| Compound | Case | Method | Remark | ¹⁷O C_Q [MHz] |
|---|---|---|---|---|
| a-InGaZnO4 cooled at a rate of 270 × 10¹² K/s | O atom (bonded to 3 In and 1 Ga; 2.89 Å from the defect) at an O vacancy holding one H (charge -1; as H on metal; the missing O was bonded to 2 In, 1 Ga and 1 Zn; nearest metals Ga at 1.8 Å, Zn at 1.9 Å, In at 2.3 Å, In at 3.5 Å and In at 3.6 Å) | LAK on r2SCAN geometries | such values missed their lab check; a learned potential made the glass; metals trap two of the electrons, and in HSE06 such forms are almost never as stable as charge +1; includes a lasting rearrangement of the glass | 1.66 |